Q: What does r2SCAN+rVV10 give for CuGeAsTe in R3m?
A: The net spin moment is 0.00 μB per atom.